First-principles data

[DFT-HSE06] alpha-Al2O3, vacancy-mediated C diffusion on the O sublattice, path: the lowest for long-range travel, charge 0 (remark: a rival form or path lies close; not checked against measurements): lowest principal component of the activation elastic dipole tensor, transition state minus the orientation average of the ground state (positive if the crystal expands) = -15.6 eV, intermediate principal value of the saddle-point elastic dipole tensor relative to the orientation-averaged ground state (positive = expansive) = 8.8 eV, largest principal value of the saddle-point elastic dipole tensor relative to the orientationally averaged ground-state dipole tensor (positive for lattice expansion) = 27.7 eV
[DFT-PBEsol] diamond-cubic Ge [Fd-3m], Ga_i diffusion, path: the lowest for long-range travel, charge +1 (remark: the same calculation in r2SCAN missed its lab check): lowest principal component of the activation elastic dipole tensor, transition state minus the orientation average of the ground state (positive if the crystal expands) = -4.8 eV, intermediate principal value of the saddle-point elastic dipole tensor relative to the orientation-averaged ground state (positive = expansive) = 5.4 eV, largest principal value of the saddle-point elastic dipole tensor relative to the orientationally averaged ground-state dipole tensor (positive for lattice expansion) = 5.4 eV
[RPBE] alpha-Al, vacancy-mediated Nb diffusion on the Al sublattice, path: the lowest for long-range travel (remark: the same calculation in PBEsol missed its lab check): lowest principal component of the activation elastic dipole tensor, transition state minus the orientation average of the ground state (positive if the crystal expands) = -3.7 eV, intermediate principal value of the saddle-point elastic dipole tensor relative to the orientation-averaged ground state (positive = expansive) = -1.5 eV, largest principal value of the saddle-point elastic dipole tensor relative to the orientationally averaged ground-state dipole tensor (positive for lattice expansion) = 6.6 eV
[DFT-HSE06] diamond cubic Si [Fd-3m], Ag_i diffusion, path: the lowest for long-range travel, charge +1 (remark: the same calculation in r2SCAN missed its lab check): lowest principal component of the activation elastic dipole tensor, transition state minus the orientation average of the ground state (positive if the crystal expands) = -1.5 eV, intermediate principal value of the saddle-point elastic dipole tensor relative to the orientation-averaged ground state (positive = expansive) = 3.9 eV, largest principal value of the saddle-point elastic dipole tensor relative to the orientationally averaged ground-state dipole tensor (positive for lattice expansion) = 3.9 eV